With HISS, we obtain for Ta6W5Co (Immm) a volume of 16.3 A^3/atom.
Calculations on PtCo6Rh (No. 187) with MACE-MPA-0 (machine-learned potential) yield a min. optical phonon freq. at Γ (imag. as negative) of 89.81 cm⁻¹.
With MACE-MPA-0 (machine-learned potential), we obtain for Cu3Ni3Zr2 (No. 155) a C44 of 45.56 GPa, a ν_VRH of 0.398, an isotropic aggregate VP of 4.853 km s⁻¹, a S-wave velocity of the polycrystalline material of 1.996 km s⁻¹ and an elastic-constant Debye temperature TD of 278.0 K.
Calculations on TiCoCu (I4mm) with PBEsol+DMFT yield a largest local d moment surviving at long times in the paramagnet of 0.370 μ_B, a maximum equal-time d-shell moment of 1.619 μ_B and a mass enhancement factor of 1.472.
Calculations on Cd2Ca6N (No. 225) ((111) biaxial strain, ε = -1%) with BEEF-vdW yield a volume of 29.1 A^3/atom.
Calculations on Al6Cu2AgCo (No. 156) with GGA-PBEsol yield a formation energy per atom of -0.26 eV/atom.
Calculations on ZrSnSe4 (Imm2) with optPBE-vdW yield a volume of 27.7 A^3/atom.
With GGA-PBEsol, we obtain for RbBe4As3 (P4/mmm) (on the lattice of CsBe4As3) a C33 of 61.91 GPa, a C44 of 20.91 GPa, a ν_VRH of 0.213, an isotropic aggregate VP of 4.465 km s⁻¹, a S-wave velocity of the polycrystalline material of 2.697 km s⁻¹ and an elastic-constant Debye temperature TD of 336.8 K.
With HSE06+D3(BJ), we obtain for C7H11NO5 (P-1) (+2% uniaxial strain along [010]) (remark: doubtful) an electron effective mass of 6.04 mₑ.
Calculations on CuFe3 (No. 63) with GGA-PBEsol yield a GH of 48.32 GPa, a VRH-averaged elastic modulus E of 132.8 GPa, a largest normal-mode wavenumber at the simulation cell's Brillouin-zone center of 309.0 cm⁻¹, a ν_VRH of 0.374, an isotropic aggregate VP of 5.310 km s⁻¹ and a S-wave velocity of the polycrystalline material of 2.378 km s⁻¹.
With PET-OMat-S (machine-learned potential), we obtain for PbCd2ZnSe4 (Pm) (Pm order with 46% unlike pairs) a total energy with respect to the Pm configuration with 62% unlike-atom pairs of -21.18 meV atom⁻¹.
With GGA-PBEsol, we obtain for Mn7Al2O6 (C2/m) a volume of 10.9 A^3/atom.
With r2SCAN-L, we obtain for La4ZnCd2HgSi4 (C2) a density of states N(E) averaged over approximately EF ± 0.4 eV of 0.585 states/eV per atom.
With GGA-PBEsol, we obtain for ZnNi9Si2 (No. 123) a volumetric mass density of 8.527 g/cm³, a mean nearest-neighbour distance of 2.425 angstrom, an a of 3.483 angstrom, a lattice parameter c of 10.43 angstrom and a ⟨d⟩ from the Si site to its 12 NNs of 2.445 angstrom.
Calculations on AlLiRb2H6 (No. 225) with DSH yield a photon energy at which the absorption coefficient reaches 10 μm⁻¹ of 6.903 eV, a reflectance R at λ = 589 nm of 7.693 %, an index of refraction n for 589 nm light of 1.768, an optical extinction coefficient at a wavelength of 589 nm of 0.000, an index of refraction n for 193 nm light of 2.404 and an optical extinction coefficient at a wavelength of 193 nm of 0.013.
With DFT-LDA, we obtain for Al4NiCoIr2 (No. 123) (remark: doubtful: it includes the strain energy of another functional's geometry) a formation energy per atom of -0.79 eV/atom.
Calculations on Pd12V2AlTi (No. 139) with MACE-MPA-0 (machine-learned potential) yield a bulk modulus B0 of 175 GPa.
With GGA-PBEsol, we obtain for Mn2Li2NiO6 (No. 146) a magnetization M of 0.18 μB/atom.
With HSE06 hybrid DFT, we obtain for inverse Heusler CoFe2Si ((001) biaxial strain, ε = +2%) a theoretical energy gap of 0.00 eV.
With r2SCAN+rVV10, we obtain for In2ZrSe3 (P21/m) (-1.2% biaxial strain in the (010) plane) an a of 8.055 angstrom, a unit-cell parameter b of 3.877 angstrom, a lattice parameter c of 10.32 angstrom, a volumetric mass density of 5.802 g/cm³, a mean nearest-neighbour distance of 2.772 angstrom and a shortest In nearest-neighbour distance of 2.933 angstrom.
With r2SCAN meta-GGA, we obtain for Ta3WS6 (R3) (+2.4% uniaxial strain along [11-20], other dimensions held) a theoretical energy gap of 0.00 eV.
Calculations on Cd2Zn5Te7 (R3m) (+1% biaxial strain in the (0001) plane) with r2SCAN meta-GGA yield a volume of 30.8 A^3/atom.
With SevenNet-0 (machine-learned potential), we obtain for double perovskite ZnUBa2O6 ((001) biaxial strain, ε = +1.5%) a strain energy of 2.521 meV atom⁻¹ and an average of the two in-plane principal stresses (tension taken as positive) of 1.714 GPa.
With GGA-PBEsol, we obtain for GeNi6Ga (No. 123) a volume of 11.0 A^3/atom.